Compound & Space group & Method & Result \\
\hline
CeNi$_{4}$B & No. 191 & r2SCAN & modulus of rigidity (G) 77.7 GPa; Young modulus 202 GPa; Poisson ratio 0.30; density 8.64 g/cm^3; bulk modulus −V(∂P/∂V) 169 GPa; universal elastic anisotropy (A$_{U}$) 0.02 \\
Nb$_{2}$FeSi$_{3}$ & No. 194 & r2SCAN & compression modulus 230 GPa \\
C$_{16}$H$_{14}$CdN$_{6}$S$_{4}$ & No. 2 & r²SCAN+rVV10 shifted to the HSE06 gap & energy at which direct absorption first reaches 1 per micrometre 3.45 eV; calculated absorption edge offset above E$_{g}$ 0.08 eV; energy at which direct absorption first reaches 10 per micrometre 5.37 eV; absorption coefficient at 589 nm from direct transitions 0.00 per μm; η$_{max}$ of an ideal 0.5 μm thick solar cell (direct transitions only) 1.3 % \\
KB$_{3}$H$_{8}$ (potassium octahydrotriborate) & No. 63 & r²SCAN with spin–orbit coupling & spin-orbit-induced spin splitting in the valence band 0.00 meV; valence-band spin-splitting constant 0.00 eV Å; spin splitting Δ$_{CB}$ 0.00 meV; spin-splitting parameter α of the conduction band 0.00 eV Å \\
Y$_{4}$AuTeSe$_{2}$ & No. 10 & r²SCAN+rVV10 & average QTAIM charge of Y 1.73 e; average QTAIM charge of Au -2.21 e; average QTAIM charge of Te -1.53 e; average QTAIM charge of Se -1.58 e \\
C$_{13}$H$_{6}$F$_{5}$N & No. 2 & r²SCAN+rVV10 & effective mass of electrons 1.50 m_e \\
Ba$_{3}$Fe$_{2}$Ta$_{6}$O$_{21}$ & No. 15 & r²SCAN+U & m$_{e}$* at 6° from a 3.0 m_e; electron effective mass along the b axis 3.6 m_e; electron effective mass at 6° from the normal to the ab plane 4.2 m_e \\
Ba5P9 & Fdd2 & r²SCAN+rVV10 & real part of the relative permittivity at 633 nm 9.1; imaginary part of the dielectric function at 633 nm 3.2 \\